Computed values

Sr₆Sn₂NS (Fm3̄m, #225) / r2SCAN+rVV10 / colour CIELAB (L*) 65 / colour CIELAB (a*) -5 / colour CIELAB (b*) 1 / colour CIELAB (C*) 5
LaMg4Ag2 (Cmmm) / r2SCAN meta-GGA / elastic constant (C11) 62.8 GPa / elastic constant (C12) 44.7 GPa / elastic constant (C13) 42.1 GPa / elastic constant (C22) 67.4 GPa / elastic constant (C23) 45.1 GPa / elastic constant (C33) 61.8 GPa